DFT results

Calculations on a neutral vacant Mo site in ordered W<sub>0.5</sub>Mo<sub>0.5</sub>Si (space group P4mm, no. 99) (32-atom supercell, referenced to the pure elements) with r2SCAN+SOC (remark: doubtful: it includes the strain energy of another functional's geometry) yield a formation energy of 3.75 eV.
Calculations on neutral antisite Sc on the In sublattice (12-fold site) in ScAuIn<sub>5</sub> (space group P4/mmm, no. 123) (28-atom supercell, referenced to the pure elements) with r2SCAN+SOC (remark: doubtful: it includes the strain energy of another functional's geometry) yield a formation energy of -1.30 eV.